Simulation summary

We ran r2SCAN-D4/SMD//B3LYP-D4 on OH⁻-mediated Si–N bond breaking in the Si(OH)3-NH2 cluster model of silicon nitride in water (no further explicit waters, etchant at 1 mol/L, associative path) (remark: this method missed its lab check; in ωB97M-V/SMD it lies below a neighboring minimum, so is no barrier from that side; with so few waters the separated reactants lie too high, so the etchant seems too reactive) and found that its G(TS2) − G(separated reactants) for the Si–N bond-breaking step at 25 °C is -25.0 kJ/mol.

We ran r2SCAN-D4/SMD//B3LYP-D4 on the aqueous-phase hydrolysis of the Ga-As linkage by H3O⁺ in the Ga(OH)2(H2O)-AsH2 cluster representing GaAs (3 extra explicit H2O, [etchant] = 1 M, hydrolysis pathway) (remark: this method missed its lab check; in ωB97M-V/SMD it lies below a neighboring minimum, so is no barrier from that side; includes the metal's uptake of water; the metal may hold too few waters) and found that its G(TS2) − G(separated reactants) for the Ga–As bond-breaking step at 25 °C is 3.8 kJ/mol.

We ran LC-ωPBE-D3(BJ)/SMD//B3LYP-D4 on H3PO4-assisted hydrolysis of the Si–N bond in the silicon nitride cluster model Si(OH)3-NH2 in aqueous solution (with 3 extra explicit water molecules and 1 M etchant, via an associative route) (remark: this method missed its lab check; in ωB97M-V/SMD it lies below a neighboring minimum, so is no barrier from that side) and found that its Gibbs energy ΔG of transition state 2 (transfer of hydrogen) relative to the infinitely separated reactants at 25 °C is -9.1 kJ/mol.

When the aqueous cleavage of the Ge-O bond of GeH2(GeH3)-OH (a cluster model of germanium) by HF with H3O⁺ (reactants plus 3 explicit H2O, preformed etchant complex conc. 1 M, associative mechanism) is calculated with ωB97M-V/SMD//B3LYP-D4 (remark: this method missed its lab check; no saddle was found, so a constrained structure stands in for it), the G(TS2) − G(separated reactants) for the Ge–O bond-breaking step at 25 °C is 10.9 kJ/mol.

We ran r2SCAN-D4/SMD//B3LYP-D4 on the Ge(OH)3-OSiH3 + H3O⁺ acid hydrolysis reaction (aqueous, Ge-O cleavage, SiGe oxide cluster model) (with 3 extra explicit water molecules and 1 M etchant, via an associative route) (remark: this method missed its lab check; in ωB97M-V/SMD it lies below a neighboring minimum, so is no barrier from that side; probably too high, as the hydronium must stay beside the bond) and found that its Gibbs energy ΔG of transition state 2 (transfer of hydrogen) relative to the infinitely separated reactants at 25 °C is 44.9 kJ/mol.

When the aqueous cleavage of the Si-Br bond of Si(SiH3)3-Br (a cluster model of silicon after a halogen's etch) by HF (1 further explicit water, etchant at 1 mol/L, associative path) is calculated with ωB97M-V/SMD//B3LYP-D4 (remark: this method missed its lab check; no saddle was found, so a constrained structure stands in for it), the G(TS2) − G(separated reactants) for the Si–Br bond-breaking step at 25 °C is 82.3 kJ/mol.

We ran PBE0-D3(BJ)/SMD//B3LYP-D4 on the cleavage of the Ga-O bond in Ga(OH)2(H2O)-OSi(OH)3 (a model cluster for Ga silicate) by aqueous HCl (reactants plus 3 explicit H2O, preformed etchant complex conc. 1 M, incoming group attaches to the metal first) (remark: this method missed its lab check; in ωB97M-V/SMD it lies below a neighboring minimum, so is no barrier from that side; includes the metal's uptake of water; the metal may hold too few waters; forms with a further bridge, which can be much lower, were left out) and found that its Gibbs energy ΔG of transition state 2 (transfer of hydrogen) relative to the infinitely separated reactants at 25 °C is -35.2 kJ/mol.

We ran LC-ωPBE-D3(BJ)/SMD//B3LYP-D4 on the aqueous cleavage of the Ge-O bond of GeH2(GeH3)-OH (a cluster model of germanium) by HF (3 further explicit waters, etchant at 1 mol/L, associative path) (remark: this method missed its lab check; no saddle was found, so a constrained structure stands in for it) and found that its G(TS2) − G(separated reactants) for the Ge–O bond-breaking step at 25 °C is 16.1 kJ/mol.